Computed values

r2SCAN meta-GGA run on reconstructed amorphous Al2O3 with OH, then OH replaced by F at 5.4 per nm², recoil ejection of AlF from the surface, AlF incl. shared ligands, outward surface-normal kick, 3 Al-O, 1 F-Al surface bonds, Al 2.24 Å below the top atom, 1.11 nm² cell, 0 K (remark: a learned potential made the glass) finished: ⟨d(Al-O)⟩ to the surface before the kick = 1.78 Å, pre-recoil F–Al bond distance between the kicked species and the surface = 1.99 Å, d_Al–F (intragroup, before kick) = 1.75 Å, sum of Bader charges over the group's atoms prior to recoil = 1.59 e, q(Al) of the kicked atom (Bader partitioning, before recoil) = 2.48 e, mean Bader charge on the bonded Al neighbors before the kick = 2.49 e
RPBE on r²SCAN geometries run on trinickel silicide (space group Pm-3m), Ga incorporated on the Si sublattice (Ga_{Si}), chemical potentials bounded by the elemental phases or spontaneous vacancy formation, competing compounds not considered (remark: not checked against measurements) finished: Ga impurity formation energy in the Ni-rich limit, referenced to bulk Ga = -1.13 eV, Ga impurity formation energy in the Si-rich limit, referenced to bulk Ga = 0.58 eV